At the HSE level, Zn on Se's site in free-standing monolayer 2H-WSe2 (remark: a lower bound, as the guest's own compounds aren't counted; not checked against measurements) shows an E^f[D^0] at the W-rich limit, with hcp Zn as the Zn reservoir of 2.62 eV and an E^f[D^0] at the Se-rich limit, with hcp Zn as the Zn reservoir of 3.59 eV.
At the HSE level, a single silver atom adsorbed on a suspended InSe monolayer (remark: not checked against measurements) shows a formation energy of the neutral defect relative to bulk fcc Ag of 1.86 eV.